Simulation summary

HSE06 hybrid DFT gives the point defect I(Te) (site 1 of 4) in triclinic Cd10SSe5Te4 in P1, No. 1 (1 of 8 replaced) (remark: doubtful: it includes the strain energy of another functional's geometry) a substitution energy of 0.7 eV. PET-MAD-S 1.6 (machine-learned potential) gives the point defect Lu(Mg) (4-fold site) in orthorhombic Mg2SiO4 in Cmc2_1, No. 36 (1 of 12 replaced) a substitution energy of -0.3 eV. DFT (PBEsol) gives the point defect Cl(Te) (8-fold site) in tetragonal Tl4PbTe3 in I4/mcm, No. 140 (1 of 12 replaced) (remark: doubtful) a substitution energy of -0.6 eV. DFT (PBEsol) gives Zr substituting for Y (site 2 of 2) in Y3ScPt12 in P4/mmm (1 in 6) a substitution energy of -0.5 eV.